Computed values

According to transition-state theory on r2SCAN+rVV10, the etch step (*Si)Si(OH)3 + H2O(g) + H2O(g) → *SiH + H2O(g) + Si(OH)4(g) (H2O breaking the last Si-Si back bond, with a second H2O as the proton's relay; once the site has reacted with 2 H2O) on (2×1)-reconstructed Si(100) carrying one H on every dimer atom (1.18 nm² cell) (remark: this method missed its lab check on barriers; a higher saddle may lie on the way; the saddle may be that of another motion) has a log10 of the first-order rate constant in s⁻¹ for reaction of the adsorbed reactant at 25 °C of -5.8, a log10 of the first-order rate constant in s⁻¹ for reaction of the adsorbed reactant at 250 °C of 2.0 and a log10 of the first-order rate constant in s⁻¹ for reaction of the adsorbed reactant at 600 °C of 6.1.
At the transition-state theory on RPBE//r2SCAN+rVV10 level, the reaction O-Ni(EtCp)* + H2O → O-Ni(OH)* + EtCpH (co-reactant's ligand exchange; following O-H* + Ni(EtCp)2 → O-Ni(EtCp)* + EtCpH; the grafted Ni is bonded to one O and one OH of the surface) on OH-terminated α-cristobalite SiO2(101), 4.9 single SiOH/nm² (1.63 nm² cell) (remark: r2SCAN+rVV10 missed its lab check on barriers; a lower path may exist) shows a log₁₀ of the first-order rate constant for reaction from the adsorbed state, in s⁻¹, at 300 °C of 3.2 and a log₁₀ of the first-order rate constant for reaction from the adsorbed state, in s⁻¹, at 400 °C of 4.6.
At the transition-state theory on HSE06-D3(BJ)//r2SCAN+rVV10 with a ωB97M-V cluster correction level, the etch step (*Ge)Si(OH)3 + HF(g) + H2O(g) → *GeH + H2O(g) + SiF(OH)3(g) (HF breaking the last Si-Ge back bond, with H2O as the proton's relay) on hydrogen-terminated germanium (111) with one Ge-H bond per top-layer atom (1.25 nm² cell) (remark: r2SCAN+rVV10 missed its lab check on barriers) shows a base-10 logarithm of the first-order rate constant in s⁻¹ for reaction of the adsorbed reactant at 25 °C of -7.7, a base-10 logarithm of the first-order rate constant in s⁻¹ for reaction of the adsorbed reactant at 250 °C of 0.2 and a base-10 logarithm of the first-order rate constant in s⁻¹ for reaction of the adsorbed reactant at 600 °C of 4.3.
At the transition-state theory on HSE06-D3(BJ)//r2SCAN+rVV10 level, the etch step (*N)2(*NH)SiF + HF(g) + H2O(g) → (*N)2SiF2···*NH2 + H2O(g) (HF adding across the Si-N back bond (to *NH), with H2O as the proton's relay; biaxially strained by -4%) on β-phase Si3N4 (0001) surface functionalized with NH2 at 6.0 groups/nm² and NH at 6.0 groups/nm² (1.38 nm² cell) (remark: r2SCAN+rVV10 missed its lab check on barriers; other bonds change too; the products lie above the transition state) shows a base-10 logarithm of the first-order rate constant in s⁻¹ for reaction of the adsorbed reactant at 25 °C of -14.5, a base-10 logarithm of the first-order rate constant in s⁻¹ for reaction of the adsorbed reactant at 250 °C of -3.0 and a base-10 logarithm of the first-order rate constant in s⁻¹ for reaction of the adsorbed reactant at 600 °C of 3.0.